When the gas-phase reaction HfCl4 + Si(OOH)(OSiH3)3 → Hf(OOSi(OSiH3)3)Cl3 + HCl (second reactant: a molecular model of a hydroperoxide; surface modeled: silica) is calculated with transition-state theory with Eckart tunneling on ωB97M-V//ωB97X-D3(BJ) (remark: not checked against measurements; another of the model's groups binds in the highest saddle, which may lie too low; overstated, as the saddle lies below the reactants), the log10 of the ratio of reaction rate to collision rate at 100 °C in the high-pressure limit is -3.1, the log10 of the ratio of reaction rate to collision rate at 200 °C in the high-pressure limit is -3.9, the log10 of the ratio of reaction rate to collision rate at 300 °C in the high-pressure limit is -4.4 and the log10 of the ratio of reaction rate to collision rate at 400 °C in the high-pressure limit is -4.7.